According to r2SCAN, NbZr2 [P6/mmm, #191] (constrained to the HfZr2 lattice) has a lowest optical phonon at the zone centre (negative if imaginary) of -37.25 cm⁻¹.